Computed values

Task: estimate the r2SCAN+rVV10 result for the etch step (*O)3SiF + HCl(g) → (*O)2SiClF + *OH (HCl breaking the Si-O back bond; once the site has reacted with 1 HF) on siloxane-terminated α-quartz SiO₂(0001), bare (1.44 nm² cell) (remark: this method missed its lab check on barriers).
Answer: activation barrier (from the adsorbed state) 1.37 eV, transition-state energy (relative to the separated reactants) 1.13 eV, reverse barrier 0.35 eV and overall barrier (largest rise from any state to a later one) 1.37 eV